Calculated properties

| compound | space group | theory | theoretical offset of the smallest direct gap above the band gap in G0W0 with SOC [eV] |
|---|---|---|---|
| BaCdS₂ | Pnma | G₀W₀@r2SCAN (with r2SCAN's spin-orbit coupling added) | 0.00 |
| K₃GeTe₃ | C2/c | G₀W₀@r2SCAN (with r2SCAN's spin-orbit coupling added) | 0.01 |
| MgGa₂GeN₄ | I4̄2m | G₀W₀@r2SCAN (with r2SCAN's spin-orbit coupling added) | 0.00 |
| Al2GeTe | I-42d | G₀W₀@r2SCAN (with r2SCAN's spin-orbit coupling added) | 0.00 |